Calculated properties

thermal ALD of Rh on Rh(111) using Rh(CH<sub>2</sub>CHCH<sub>2</sub>)(CO)<sub>2</sub> and (CH<sub>3</sub>)<sub>3</sub>CNH<sub>2</sub>, doses: 10 Pa for 2 s then 100 Pa for 10 s, with 5 s purges
functional: a mean-field microkinetic model on optB88-vdW//rev-vdW-DF2 (worse than guessing on published processes)
remark: this model missed its lab check; the model has no sink for the precursor's carbon, so any that stays limits growth; unlimited, CVD-like growth from an endless supply of gas, with solid C favoured
net growth per cycle (GPC) of Rh at 300 °C: 48 atoms/nm²